Computed values

Cd₂BeSSe₂ (space group I4̄m2, tetragonal) by DFT (PBE) -> enthalpy of formation -0.63 eV/atom
ordered Ba₂NCl₀.₂Br₀.₈ (space group R3̄m, rhombohedral), +2.25% uniaxial strain along [11-20] by DFT (PBEsol) -> calculated energy gap 0.89 eV
cubic CsPbBr3 (space group Pm-3m), -1.5% uniaxial strain along [110] by DFT-LDA (remark: doubtful: the result may have an error that comes from the set-up or the analysis) -> me* 0.19 m_e
GaAl₂BAs₄ (space group Cm, monoclinic) by GLLB-SC -> calculated minimum vertical band gap 0.635 eV